With r2SCAN, we obtain for the (0001) surface of Ti3O (P312) (ending in half a plane of O over 3 Ti) an outward relaxation of surface O atoms relative to the slab center of -0.26 Å. With r2SCAN, we obtain for the (0 0 1) surface plane of SrIr2Ge2 (I4/mmm, tetragonal) (terminated by half a layer of Sr over Ge) an outward relaxation of surface Sr atoms relative to the slab center of -0.26 Å. With r2SCAN, we obtain for the (0001) surface plane of La2MgRuO6 (R-3, rhombohedral) (terminated by half a layer of Mg over LaO3) an outward relaxation of surface Mg atoms relative to the slab center of -0.29 Å. Calculations on the (001) surface of TbAgAs2 (Pnma) (ending in TbAgAs over As) with r2SCAN yield an outward relaxation of surface Tb atoms relative to the slab center of -0.49 Å, an outward relaxation of surface As atoms relative to the slab center of 0.11 Å and an outward relaxation of surface Ag atoms relative to the slab center of -0.11 Å.